Computed values

- an O vacancy near the interface of amorphous HfO2 on amorphous InGa3Zn2O8, 0.1 Å into the amorphous HfO2 from interface 2, at a site bonded to 2 Hf + 1 In + 1 Zn: HSE06 (remark: one site in one model; a metastable level; not converged with the cell's size; this method missed its lab check) Fermi level above the amorphous InGa3Zn2O8 VBM at which charge states +1 and 0 have equal formation energy 2.58 eV, EC − Et (+1/0, a-InGa3Zn2O8) 0.28 eV, Fermi level above the amorphous HfO2 VBM at which charge states +1 and 0 have equal formation energy 2.52 eV, EC − Et (+1/0, a-HfO2) 3.04 eV
- O vacancy with added S near the amorphous Al2O3/amorphous InGa3Zn2O8 interface, 0.7 Å deep in a-Al2O3, measured from interface 1: HISS (remark: one site in one model; one charge is only metastable; includes a wider rearrangement of the stack; an unsure charge correction; its depth differs with its charge; the same calculation in HSE06 missed its lab check) Fermi level above the amorphous InGa3Zn2O8 VBM at which charge states +2 and +1 have equal formation energy 5.25 eV